{"formula": "Ga3AlP4", "sg": "Amm2", "xc": "PBEsol", "minimum optical phonon frequency ω_min at the Γ point (imaginary modes negative) [cm-1]": 76.44, "average κL at 300 K [W/m·K]": 49.32, "lattice thermal conductivity (κxx + κyy + κzz)/3 at 300 K with one isotope per element [W/m·K]": 51.01}
{"formula": "Ag2ScBO4", "sg": "I-4", "xc": "PBEsol", "minimum optical phonon frequency ω_min at the Γ point (imaginary modes negative) [cm-1]": 58.35}
{"formula": "Cs2Au2HfSe3S", "sg": "P1", "case": "on the lattice of Cs2Ag2HfSe3S", "xc": "PBEsol", "minimum optical phonon frequency ω_min at the Γ point (imaginary modes negative) [cm-1]": 25.61}
{"formula": "Mo3Ag2Cu3", "sg": "Amm2", "xc": "PBEsol", "minimum optical phonon frequency ω_min at the Γ point (imaginary modes negative) [cm-1]": 65.84}
{"formula": "ZnSnF6", "sg": "R-3", "case": "-1.5% biaxial strain in the (0001) plane", "xc": "r2SCAN", "minimum optical phonon frequency ω_min at the Γ point (imaginary modes negative) [cm-1]": 128.7, "average electronic part of the relative permittivity": 2.278, "isotropically averaged refractive index n(λ → ∞)": 1.509, "birefringence Δn (ne − no)": 0.017}
{"formula": "CaYSbS", "sg": "R3m", "xc": "PET-OMat-S (machine-learned potential)", "minimum optical phonon frequency ω_min at the Γ point (imaginary modes negative) [cm-1]": 113.2}
{"formula": "NaScSSe", "sg": "P3m1", "xc": "PET-OMat-S (machine-learned potential)", "minimum optical phonon frequency ω_min at the Γ point (imaginary modes negative) [cm-1]": 100.3}
{"formula": "ordered In0.5Ga0.5Bi", "sg": "I-42d", "xc": "r2SCAN", "remark": "metallic, and in good metals electrons carry most of the heat; the lattice part leaves out scattering by electrons, so may be too high", "minimum optical phonon frequency ω_min at the Γ point (imaginary modes negative) [cm-1]": 28.06, "average κL at 300 K [W/m·K]": 8.731, "phonon thermal conductivity perpendicular to the c-axis at 300 K [W/m·K]": 9.008, "κL,c(300 K) [W/m·K]": 8.176, "lattice thermal conductivity (κxx + κyy + κzz)/3 at 300 K with one isotope per element [W/m·K]": 8.742}
{"formula": "Ti3MoC2N2", "sg": "P4mm", "xc": "PET-OMAD-S (machine-learned potential)", "minimum optical phonon frequency ω_min at the Γ point (imaginary modes negative) [cm-1]": 138.4}
{"formula": "Ag4NiAu", "sg": "P4/mmm", "xc": "r2SCAN", "minimum optical phonon frequency ω_min at the Γ point (imaginary modes negative) [cm-1]": 50.19}
{"formula": "ordered GeS0.5Te0.5", "sg": "Cm", "xc": "PBEsol", "minimum optical phonon frequency ω_min at the Γ point (imaginary modes negative) [cm-1]": 61.67}
{"formula": "Bi2OS2", "sg": "P4/nmm", "case": "+2.25% shear strain between [001] and [100]", "xc": "rVV10", "minimum optical phonon frequency ω_min at the Γ point (imaginary modes negative) [cm-1]": 23.70}
{"formula": "MgZn3O4", "sg": "P-43m", "xc": "HISS", "minimum optical phonon frequency ω_min at the Γ point (imaginary modes negative) [cm-1]": 149.8}
{"formula": "ordered BaHf0.5Ti0.5RhP2", "sg": "C222", "xc": "PBEsol", "minimum optical phonon frequency ω_min at the Γ point (imaginary modes negative) [cm-1]": 78.79}
{"formula": "AlB3N3As", "sg": "Cm", "xc": "PET-OMat-S (machine-learned potential)", "minimum optical phonon frequency ω_min at the Γ point (imaginary modes negative) [cm-1]": 145.3}
{"formula": "HfPt2Cu", "sg": "I4/mmm", "xc": "PBEsol", "minimum optical phonon frequency ω_min at the Γ point (imaginary modes negative) [cm-1]": 116.7, "ρph(300 K) in the ab plane [μΩ-cm]": 12.82, "phonon-induced electrical resistivity in the c direction at 300 K [μΩ-cm]": 5.636, "dimensionless electron–phonon coupling λel-ph": 0.181, "mean free path of electrons at 300 K [nm]": 15.19}